CoCp(CO)2 adsorbed on Ge(100)-(2×1), with one OH and one H on each dimer, and every OH on the same side of the row, molecularly adsorbed at 0.78 per nm²; r2SCAN+rVV10 (remark: at best metastable, as a reacted form is lower in r2SCAN+rVV10); min. nonbonded d(Co···H), Co in adsorbate, H in surface 2.34 Å; largest change in Co–C bond distance upon adsorption 0.027 Å; largest change in C–C bond distance upon adsorption 0.016 Å